melt-quenched amorphous InGaZnO₄ (quench rate 3 K/ps), O atom (neighbours Ga at 1.87 Å (which has 4 O), Zn at 2.12 Å (5 O), In at 2.19 Å (5 O), In at 2.33 Å (5 O); 2.49 Å from the defect) at interstitial H (charge -1; as H on metal; nearest metals In at 1.9 Å, In at 2.0 Å, Ga at 2.7 Å, Ga at 2.8 Å and Zn at 3.0 Å); LAK ΔSCF on r2SCAN geometries (remark: not checked against measurements; a learned potential made the glass; usually not the lowest form at this charge; without the cell's charged background, about 0.2 eV higher per unit of positive charge); O 1s core-level binding energy shift relative to the O average in the defect-free film -0.17 eV
amorphous In-Ga-Zn oxide (In:Ga:Zn = 2:1:3), O atom (neighbours Ga at 1.85 Å (which has 4 O), Ga at 1.86 Å (5 O), Zn at 1.91 Å (4 O)), defect-free, quenched sample 1; LAK ΔSCF on r2SCAN geometries (remark: not checked against measurements; a learned potential made the glass); O 1s core-level binding energy shift relative to the O average in the defect-free film 0.54 eV
amorphous HfO₂ sandwiched between TiN(001) electrodes, O atom (bonded to 4 Hf at 2.04 to 2.83 Å; 2.6 Å from the defect's centre; 4.5 Å into the amorphous HfO2 from the electrode's outer plane) at an O vacancy (4.3 Å into the amorphous HfO2 from the electrode's outer plane) in a stack; LAK ΔSCF on r2SCAN geometries (remark: atoms' shifts narrowly missed their lab check; one small model of the interface; the stack has a lower, rebuilt form; the shift's zero is unsure by a few tenths of an eV); ΔBE(O 1s) vs. the defect-free a-HfO₂ average at 3–5.5 Å from the metal -0.20 eV
hydroxylated (-111) face of monoclinic-phase HfO₂ bearing 2.3 terminal and 2.3 bridging OH groups per square nanometer, O atom (bonded to H and P; donating an H bond to O; O-P 1.55 Å) of intact adsorbed BuPO3H2, at a coverage of 0.76/nm²; PBEsol ΔSCF on r2SCAN+rVV10 geometries (remark: not checked against measurements; at best metastable, as a reacted form is lower); core-level O 1s binding-energy shift (relative to O bonded to H and P in gaseous BuPO3H2) -2.10 eV